Simulation summary

[DFT (r2SCAN)] As substituting for Si at the (111) twin boundary in MnP-type NiSi, one solute atom per 1.14 nm² (remark: not checked against measurements): energy of the solute at its most stable segregation site minus that on a substitutional site in bulk NiSi = -0.31 eV